Computed values

When the reaction Mo(PhEt)2* → Mo(cyclo[C(CHCH3)CHCHCHCHCH])(PhEt)* + H* on Mo(110) precovered with 4.6 NH per nm² (1.75 nm² cell, PhEt: ethylbenzene) is calculated with harmonic transition-state theory on rev-vdW-DF2 (remark: this method missed its lab check on clean surfaces' barriers; may be too fast, as any rise to the separated fragments isn't counted), the log10 of the forward rate constant in s⁻¹ (200 °C) is 12.3, the log10 of the forward rate constant in s⁻¹ (300 °C) is 12.4 and the log10 of the forward rate constant in s⁻¹ (400 °C) is 12.6.
When dissociation of adsorbed Ru(cyclo[C(CH$_2$CH$_2$)CHCHCHCHCH])(CH$_2$CHCHCH$_2$) into Ru(CH$_2$CHCHCH$_2$)* and cyclo[C(CH$_2$CH$_2$)CHCHCHCHCH]* on Ru(10$\bar{1}$5) is calculated with harmonic transition-state theory on RPBE//rev-vdW-DF2 (remark: a bond is so stretched that an adsorbate may be little more than its pieces; the barrier may be too low, as DFT didn't follow the whole path), the log10 of the forward rate constant in s⁻¹ (200 °C) is 9.0, the log10 of the forward rate constant in s⁻¹ (300 °C) is 9.6 and the log10 of the forward rate constant in s⁻¹ (400 °C) is 10.1.